| formula | space group | case | functional | remark | result | measured |
|---|---|---|---|---|---|---|
| C2CdInLa6 | P4/mmm | - | DFT (PBEsol) | - | a-axis lattice constant 5.165 Å; unit-cell edge length c 10.31 Å; mass density 6.549 g cm⁻³; mean nearest-neighbour distance 2.793 Å | - |
| Hf2KO6Y | P4/mmm | - | DFT (PBE) | - | orientationally averaged effective hole mass (harmonic average) 1.609 m₀ | - |
| Ga2LaO6Y | P-3m1 | - | DFT (PBE) | - | bulk elastic modulus 146 GPa | - |
| rock-salt carborundum | - | - | PET-MAD-S 1.6 (machine-learned potential) | - | arithmetic mean of the Voigt and Reuss shear moduli 251.6 GPa; aggregate Young's modulus Y (VRH) 566.5 GPa; elastic stiffness c11 444.0 GPa; elastic stiffness c12 156.5 GPa; elastic stiffness c44 365.9 GPa | SiC (α, P63mc): shear modulus 177 GPa (ceramic, sintered), Young's modulus 480 GPa (ceramic, hot-pressed) |
| ordered W0.5Mo0.5S0.5Te1.5 | P3m1 | [11-20] axis strained uniaxially by +1% | DFT (LDA) | doubtful | CBM effective mass 0.57 m₀ | - |
| GaAs (gallium monoarsenide) | - | - | GW (G₀W₀@PBE) | - | computed smallest valence-to-conduction band gap at the same k-point 0.990 eV | band gap 1.43 eV (bulk) |
| MoSSe | - | freestanding sheet | WC | doubtful | ionization potential (IP) 5.32 eV | - |
| Pb5STe4 | I4/mmm | at 4.5 GPa | DFT (PBEsol) | - | cell volume per atom 29.5 Å³/atom | - |
| Co6Ge2Si | P-6 | - | DFT (PBEsol) | - | cell volume per atom 11.1 Å³/atom | - |
| AlInS3 | Cm | - | PBE+D3(BJ) | - | lowest q = 0 optical phonon frequency ν_opt (minus sign if imaginary) 43.49 cm⁻¹; mean high-frequency relative permittivity 6.752; orientationally averaged refractive index in the long-wavelength limit 2.599 | - |
| hexagonal zirconium monophosphide | P6_3/mmc | - | MACE-MPA-0 (machine-learned potential) | without LO-TO splitting | highest optical phonon frequency at Γ 357 cm⁻¹ | - |
| LiBS2 (lithium metathioborate) | R3m | - | MACE-MPA-0 (machine-learned potential) | - | formation energy -0.50 eV per atom | - |